First-principles data

r2SCAN gives Ba4SiP4 in P-43n a lattice thermal conductivity κa at 600 K from r2SCAN BTE calculations of 1.19 W/mK, a lattice thermal conductivity along the b axis at 600 K (BTE, r2SCAN) of 1.19 W/mK, a κL,c(600 K) from DFT (r2SCAN) + phonon BTE of 1.19 W/mK, a mean free path above which phonons carry half of the heat at 600 K (Boltzmann transport, r²SCAN) of 46.5 nm, an isotopically pure average lattice thermal conductivity at 600 K (r2SCAN, BTE) of 1.19 W/mK and a r2SCAN BTE 4ph share of heat-carrying phonon scattering at T = 600 K of 9.0 %.
r2SCAN predicts that MgHfO3 in R3c has a lattice thermal conductivity κa at 600 K from r2SCAN BTE calculations of 5.16 W/mK, a lattice thermal conductivity along the b axis at 600 K (BTE, r2SCAN) of 5.16 W/mK, a κL,c(600 K) from DFT (r2SCAN) + phonon BTE of 5.98 W/mK, a mean free path above which phonons carry half of the heat at 600 K (Boltzmann transport, r²SCAN) of 29.5 nm, an isotopically pure average lattice thermal conductivity at 600 K (r2SCAN, BTE) of 5.45 W/mK and a r2SCAN BTE 4ph share of heat-carrying phonon scattering at T = 600 K of 8.0 %.
r2SCAN gives monoclinic La2SiO5 a lattice thermal conductivity κa at 600 K from r2SCAN BTE calculations of 1.83 W/mK, a lattice thermal conductivity along the b axis at 600 K (BTE, r2SCAN) of 1.67 W/mK, a κL,c(600 K) from DFT (r2SCAN) + phonon BTE of 2.00 W/mK, a mean free path above which phonons carry half of the heat at 600 K (Boltzmann transport, r²SCAN) of 14.5 nm, an isotopically pure average lattice thermal conductivity at 600 K (r2SCAN, BTE) of 1.87 W/mK and a r2SCAN BTE 4ph share of heat-carrying phonon scattering at T = 600 K of 10.1 %.